First-principles data

PBEsol run on In3CuRh2La3 (P31m, no. 157), neutral antisite La on the In sublattice (La_In), 27-atom supercell, referenced to the pure elements finished: defect formation enthalpy ΔH_f = 0.72 eV
r2SCAN run on ZrHf3C2N2(0 1 0) slab (C2/m, no. 12), 6.5 Å thin film finished: average nearest-neighbor distance = 2.134 angstrom, slab thickness between the outermost nuclei = 4.858 angstrom, smallest interatomic separation = 2.096 angstrom